Within SCAN, substitutional gallium on the silicon site (Ga_Si) (site 4 of 5) in ordered Ge0.125Si0.875 in Pmma, no. 51 (1 in 28) (remark: doubtful: it includes the strain energy of another functional's geometry) is found to have a substitutional energy of 0.76 eV.
Within PBEsol+D3(BJ), substitutional sodium on the potassium site (Na_K) in ordered Cs2.5K0.5Bi in P-6m2, no. 187 (1 in 4) (remark: doubtful: it includes the strain energy of another functional's geometry) is found to have a substitutional energy of 0.23 eV.
Substitutional titanium on the hafnium site (Ti_Hf) in ordered Hf0.5Zr0.5V2 in F-43m, no. 216 (1 in 4) was studied in HSE, where its substitutional energy equals -0.04 eV.
Within r²SCAN, substitutional sulfur on the selenium site (S_Se) in Y3Sb2Se in P-3m1, no. 164 (1 in 4) is found to have a substitutional energy of -0.22 eV.
Au substituting for Zn (site 4 of 5) in MgZn5S3Se3 in Cm (1 in 15) was studied in r2SCAN+D3(BJ)-ATM, where its substitutional energy equals 2.78 eV.
Substitutional hafnium on the yttrium site (Hf_Y) in YRh3Cu2 in P6/mmm, no. 191 (1 in 6) was studied in r²SCAN (remark: doubtful: the cell's symmetry or starting geometry may have kept it from a lower structure), where its substitutional energy equals 1.49 eV.
Substitutional iridium on the silicon site (Ir_Si) in CrB-type scandium monosilicide in Cmcm, no. 63 (1 in 14) was studied in HSE (remark: doubtful: it includes the strain energy of another functional's geometry), where its substitutional energy equals -0.01 eV.
Substitutional platinum on the gold site (Pt_Au) (next to 11 Au and 1 Ti) in TiAu8 in I4/mmm, no. 139 (1 in 24) was studied in optB88-vdW (remark: doubtful: it includes the strain energy of another functional's geometry), where its substitutional energy equals -0.22 eV.
Within DFT-LDA, substitutional bromine on the selenium site (Br_Se) in ordered CdS0.25Se0.25Te0.5 in Amm2, no. 38 (1 in 4) is found to have a substitutional energy of 0.09 eV.
Substitutional gallium on the cobalt site (Ga_Co) (site 1 of 2) in Co3Se4O10Cl2 in C2/m, no. 12 (1 in 6) was studied in vdW-DF2 (remark: doubtful: it includes the strain energy of another functional's geometry), where its substitutional energy equals -2.24 eV.
Be substituting for Ni in Ni2B in I4/mcm (1 in 16) was studied in HSE (remark: doubtful: it includes the strain energy of another functional's geometry), where its substitutional energy equals -0.60 eV.
Pb substituting for Al in Rh3Ga2Al2 in R-3m (1 in 8) was studied in r2SCAN-L (remark: doubtful: it includes the strain energy of another functional's geometry), where its substitutional energy equals 2.64 eV.
Substitutional zinc on the bismuth site (Zn_Bi) (site 2 of 2) in Sr2Bi2O5 in P2_1/m, no. 11 (1 in 8) was studied in optPBE-vdW (remark: doubtful: it includes the strain energy of another functional's geometry), where its substitutional energy equals 1.35 eV.
Substitutional barium on the potassium site (Ba_K) in Rb4K2Fe2O5 in Cm, no. 8 (1 in 4) was studied in GGA-PBEsol, where its substitutional energy equals -0.39 eV.
Substitutional lithium on the gallium site (Li_Ga) in LaRu2Ga2B in P4/mmm, no. 123 (1 in 8) was studied in r²SCAN, where its substitutional energy equals 1.39 eV.
Substitutional platinum on the copper site (Pt_Cu) in Au3Cu2 in I4/mmm, no. 139 (1 in 10) was studied in MACE-MPA-0 (machine-learned potential), where its substitutional energy equals 0.12 eV.